Compound; Space group; Case; Functional; Result
BaCu3O4; Cmmm; -0.75% uniaxial strain along [100]; PBEsol; "density of states within about 0.2 eV of the Fermi level 0.337 states/eV per atom; spin polarisation near the Fermi level 2.16 %; uniaxial stress, positive in tension -1.517 GPa"
orthorhombic BaHg2; Imma, #74; -; PET-MAD-S 1.6 (machine-learned potential); energy of formation -0.57 eV per atom
tetragonal Cu4AgAl5; P4/mmm, #123; uniaxially strained by -1.2% along [110]; r2SCAN; density of states within about 0.2 eV of the Fermi level 0.305 states/eV per atom
hexagonal VNiSb; P63/mmc, #194; -; HSE06; net moment 0.61 μB per atom
tetragonal Hf4ZrN4; I4/m, #87; biaxially strained by -1.5% in the (001) plane; PET-MAD-S 1.6 (machine-learned potential); volume 12.7 Å³ per atom
BaMoV2O8; P-3m1; -; PBEsol+DMFT; "largest lasting moment of a d shell in the paramagnet 1.411 μB; largest instantaneous moment of a d shell 1.967 μB"
orthorhombic Cl; Pbca, #61; at 6 GPa; r2SCAN+D3(BJ); mean electron mass 0.89 electron masses
tetragonal GaO; P41212, #92; -; PBEsol; volume 16.1 Å³ per atom
chalcopyrite MgGeP2; -; biaxially strained by +1% in the (001) plane; r2SCAN; mean electron mass 0.36 electron masses
HfZrV6Ge4; Amm2; -1.2% biaxial strain in the (001) plane; HISS; theoretical band gap 0.00 eV
hexagonal MoSe3; P6322, #182; -; PBEsol+DMFT; "largest lasting moment of a d shell in the paramagnet 0.152 μB; largest instantaneous moment of a d shell 1.806 μB"
tetragonal LiBaOH; P4/nmm, #129; -; SCAN; theoretical smallest direct gap 2.739 eV
cubic Li2RhGa; F-43m, #216; biaxially strained by +1.2% in the (001) plane; HSE06; "density of states within about 0.2 eV of the Fermi level 0.268 states/eV per atom; mean Fermi velocity 9.540 10⁵ m/s; energy relative to the unstrained cell -0.096 meV/atom; mean in-plane stress, positive in tension 0.601 GPa"
tetragonal SrCu2GeTe4; I-42m, #121; -; SevenNet-l3i5 (machine-learned potential); energy of formation -0.43 eV per atom
Na2HfF6; Immm; -; HSE06; theoretical band gap 8.71 eV
trigonal W2CoNi2Si4; P3m1, #156; -; SOGGA11; theoretical band gap 0.00 eV